Computed values

When Ba2LaAg5O6 in C2/m is calculated with GGA-PBEsol (remark: doubtful), the harmonic average of the effective mass of holes over crystal directions is 1.057 mₑ.